Simulation summary

Within MACE-MPA-0 (machine-learned potential), ordered PbGe2.5Si2.5 (P3m1) (-1.6% biaxial strain in the (0001) plane) is found to have a total energy per atom referenced to zero strain of 4.681 meV/atom and an avg. in-plane stress (+ = tension) of -1.902 GPa.
Within PET-OMAD-S (machine-learned potential), HfZrTi2N4 (R3m) (+1% biaxial strain in the (0001) plane) is found to have a total energy per atom referenced to zero strain of 2.523 meV/atom and an avg. in-plane stress (+ = tension) of 3.841 GPa.
Within PBE+D3(BJ), In6SbAs5 (P3m1) (-2% uniaxial strain along [0001]) is found to have a total energy per atom referenced to zero strain of 2.950 meV/atom and an applied uniaxial stress (σ > 0 for tension) of -1.599 GPa.
Within SevenNet-0 (machine-learned potential), rock-salt ScSb (+2% uniaxial strain along [001], other dimensions held) is found to have a total energy per atom referenced to zero strain of 2.923 meV/atom and an applied uniaxial stress (σ > 0 for tension) of 1.752 GPa.
Within LDA, 1T-SnSe2 (+0.5% uniaxial strain along [11-20]) is found to have a total energy per atom referenced to zero strain of 0.172 meV/atom and an applied uniaxial stress (σ > 0 for tension) of 0.449 GPa.
Within GFN1-xTB (tight binding), GeSi2N4 (Cc) (+2% biaxial strain in the (001) plane, other dimensions held) is found to have a total energy per atom referenced to zero strain of 11.40 meV/atom and an avg. in-plane stress (+ = tension) of 8.039 GPa.
CsSi (I41/acd) (+1.5% biaxial strain in the (100) plane) was studied in MACE-MPA-0 (machine-learned potential), where its total energy per atom referenced to zero strain equals 1.343 meV/atom and its avg. in-plane stress (+ = tension) equals 0.357 GPa.
Within GGA-PBEsol, cubic double perovskite Sr2GaTaO6 (+2% biaxial strain in the (110) plane) is found to have a total energy per atom referenced to zero strain of 9.546 meV/atom and an avg. in-plane stress (+ = tension) of 6.282 GPa.
cubic GaAs (+1% uniaxial strain along [110]) was studied in bond-order (force field), where its total energy per atom referenced to zero strain equals 0.757 meV/atom and its applied uniaxial stress (σ > 0 for tension) equals 1.068 GPa.
Within GFN1-xTB (tight binding), Pb4SnTe5 (C2/m) (+1% biaxial strain in the (100) plane, other dimensions held) is found to have a total energy per atom referenced to zero strain of 4.143 meV/atom and an avg. in-plane stress (+ = tension) of 2.240 GPa.
Within PET-MAD-S 1.6+D3(BJ) (machine-learned potential), BiSb3Se3Te3 (R3m) (+0.8% uniaxial strain along [100]) is found to have a total energy per atom referenced to zero strain of 0.299 meV/atom and an applied uniaxial stress (σ > 0 for tension) of 0.386 GPa.
Within SevenNet-0 (machine-learned potential), WN (P6_3/mmc) (+0.75% uniaxial strain along [1-100]) is found to have a total energy per atom referenced to zero strain of 0.581 meV/atom and an applied uniaxial stress (σ > 0 for tension) of 2.364 GPa.